{"compound": "monoclinic Mn5Ga6", "space_group": "C2/m, No. 12", "method": "DFT-r2SCAN", "Δa/a (%) per 1% ΔV/V": 0.32, "percentage b-axis strain at 1% volumetric strain": 0.28, "percent c-axis strain at 1% volumetric strain": 0.38}
{"compound": "rhombohedral HgP2", "space_group": "R3m, No. 160", "method": "r²SCAN+rVV10", "Δa/a (%) per 1% ΔV/V": 0.14, "percent c-axis strain at 1% volumetric strain": 0.71}
{"compound": "tetragonal LaInO", "space_group": "P4/nmm, No. 129", "method": "DFT-r2SCAN", "Δa/a (%) per 1% ΔV/V": 0.33, "percent c-axis strain at 1% volumetric strain": 0.33}
{"compound": "Nb2Se", "space_group": "C2/m", "method": "DFT-r2SCAN", "Δa/a (%) per 1% ΔV/V": 0.38, "percentage b-axis strain at 1% volumetric strain": 0.30, "percent c-axis strain at 1% volumetric strain": 0.32}
{"compound": "trigonal HfNb2C3", "space_group": "P-3m1, No. 164", "method": "DFT-r2SCAN", "Δa/a (%) per 1% ΔV/V": 0.34, "percent c-axis strain at 1% volumetric strain": 0.31}
{"compound": "monoclinic Sr2TiSnO6", "space_group": "C2/m, No. 12", "method": "DFT-r2SCAN", "Δa/a (%) per 1% ΔV/V": 0.34, "percentage b-axis strain at 1% volumetric strain": 0.35, "percent c-axis strain at 1% volumetric strain": 0.29}
{"compound": "AgSn2(PO4)3", "space_group": "R-3c", "method": "DFT-r2SCAN", "Δa/a (%) per 1% ΔV/V": 0.28, "percent c-axis strain at 1% volumetric strain": 0.44}
{"compound": "monoclinic BaSb3", "space_group": "C2/m, No. 12", "method": "r²SCAN+rVV10", "Δa/a (%) per 1% ΔV/V": 0.31, "percentage b-axis strain at 1% volumetric strain": 0.33, "percent c-axis strain at 1% volumetric strain": 0.37}